DFT results

amine-functionalized monoclinic HfO2(001) (3.8 bridging NH2 per nm², 3.8 bridging OH per nm²), those unreacted N-H bonds that were held in place (2 per cell) around the step N-H* + HfCl4 → N-HfCl3* + HCl, 1.1 nm² cell / finite-field PBEsol (remark: not checked against measurements; the product may have lower forms; each bond is taken as a local mode) / summed infrared intensity of their stretches (after the step, field normal to the surface): 5 km/mol
Si2H6* → SiH3SiH2* + H* on Cl-precovered, Si-terminated tetragonal WSi2(112) (8.0 Cl/nm²), 1.24 nm² cell / RPBE//rev-vdW-DF2 (remark: the layer has a lower arrangement that the search missed; the saddle has no imaginary mode on a rigid slab; the surface itself rearranges; may include a further rebuilding of the surface; it binds differently on the clean surface) / energy of the transition state less that on the clean surface, both relative to the gas: 1.13 eV
formation of OH* and H* from H2O* on the Ir(211) slab with EtCp preadsorbed at a surface density of 1.6 nm⁻², 1.82 nm² cell / harmonic transition-state theory on RPBE//rev-vdW-DF2 (remark: any barrier to entering the layer is left out) / log10 of the reaction probability per collision from the gas (300 °C, if the layer doesn't block it): -4.6
(CH3)3CNH2* dissociation into CH3C(CH2)(CH3)NH2* + H* on the Rh(111) surface at an acac coverage of 1.9 nm⁻², 1.57 nm² cell, acac: acetylacetonate / RPBE//rev-vdW-DF2 (remark: any barrier to entering the layer is left out) / energy of the transition state relative to the gas-phase reactant: 1.09 eV
bare Ru(0001), surface Ru atom (bonded to H and 9 Ru; level with the adsorbate-free surface's top heavy atom) beside intact adsorbed Zr(NEtMe)4, coverage 0.63 per nm² / RPBE ΔSCF on r²SCAN+rVV10 geometries (remark: its lab check passed, but had no case like this) / core-level Ru 3d5/2 binding energy (from the Fermi level, calibrated to one measured line): 279.69 eV / core-level Ru 3d5/2 binding-energy shift (relative to the substrate's own line): -0.31 eV
EtSH adsorbed on Ge(111), with one Cl on each top Ge atom, coverage 0.80 per nm², intact / ωB97M-V//r²SCAN+rVV10 (remark: not checked against measurements) / adsorption energy (negative if bound): -0.27 eV
reaction Al(CH3)3* → Al(CH3)2* + CH3* on Al-terminated γ-TiAl(110) precovered with 8.8 Cl per nm², 1.37 nm² cell / harmonic transition-state theory on RPBE//rev-vdW-DF2 (remark: the layer has a lower arrangement that the search missed; the surface itself rearranges; counts from the reactant's rearranged layer; the search may have missed a lower arrangement of the layer; may include a further rebuilding of the surface; the layer is metastable; any barrier to entering the layer is left out) / log10 of the reaction probability per collision from the gas (300 °C, if the layer doesn't block it): -13.1
RuTi (space group Pm-3m, cubic), vacancy-mediated lanthanum diffusion, on Ti's site, paired with a vacancy of Ti / PBEsol on r²SCAN geometries (remark: not checked against measurements) / solute-vacancy binding energy (positive if they attract): 0.66 eV
hydroxylated wurtzite ZnO(0001), with 5.6 bridging OH per nm², ordered monolayer of the aminosilane C16H37NSi (O-H* + R-SiMe2(NMe2) → O-SiMe2R* + HNMe2, R = dodecyl), 2.77 molecules per nm², 1 per cell / r²SCAN+rVV10 on rev-vdW-DF2 geometries (remark: not checked against measurements; the polar slab has an unscreened field) / reaction energy per molecule (from the uncoated surface and the gas, negative if favourable): -1.76 eV
amorphous Ga-Zn-O with Ga:Zn = 5:1, O atom (bonded to 2 Ga and 1 Zn; 2.68 Å from the defect) at interstitial H (charge -1; as a hydroxyl; nearest metals Ga at 2.4 Å, Ga at 2.6 Å, Zn at 2.6 Å, Ga at 2.7 Å and Zn at 2.9 Å) / r²SCAN (remark: not checked against measurements; a learned potential made the glass; metals trap two of the electrons; includes a lasting rearrangement of the glass; without the cell's charged background, about 0.2 eV higher per unit of positive charge; with the core hole its sign may differ) / initial-state O 1s binding-energy shift (relative to its element's mean in the defect-free film): 0.30 eV / initial-state O 1s binding-energy shift (relative to the same atom without the defect): 0.05 eV
4H-silicon carbide (space group P63mc, hexagonal), scandium dopant on a silicon site neighboring a chlorine dopant on a carbon site, 4H polytype, charge -2, on the C site with 4 Si at 1.88 to 1.90 Å and the Si site with 4 C at 1.88 to 1.89 Å / r²SCAN (remark: such values missed their lab check) / initial-state C 1s binding-energy shift from the perfect crystal (one atom 2.6 Å from the defect's centre): -1.24 eV / initial-state C 1s binding-energy shift from the perfect crystal (one atom 2.7 Å from the defect's centre, the lower in value of 2 sorts there): -1.49 eV / initial-state C 1s binding-energy shift from the perfect crystal (one atom 2.7 Å from the defect's centre, the higher in value of 2 sorts there): -1.41 eV / initial-state C 1s binding-energy shift from the perfect crystal (one atom 2.9 Å from the defect's centre): -0.39 eV / initial-state C 1s binding-energy shift from the perfect crystal (one atom 3.6 Å from the defect's centre, the lower in value of 2 sorts there): -0.62 eV / initial-state C 1s binding-energy shift from the perfect crystal (one atom 3.6 Å from the defect's centre, the higher in value of 2 sorts there): -0.56 eV
amorphous SiO2 slab bearing 4.1 OH per square nanometer of surface, band of the Hf-N stretch of N bonded to two C and Hf (mixed with the rock of CH3 bonded to N; symmetric N-C stretch of CH3 bonded to N; the higher in wavenumber of 2 such; one mode per cell) at the reacting site before the step O-H* + O-Hf(C5H5)(NMe2)2* → (O)2Hf(C5H5)(NMe2)* + HNMe2 (earlier: HfCp(NMe2)3 binds at O-H and loses NMe2 as HNMe2), 1.5 nm² cell / r²SCAN+rVV10 (remark: not checked against measurements; one small patch, and a learned potential made the glass) / infrared intensity (per cell, field normal to the surface): 2.1 km/mol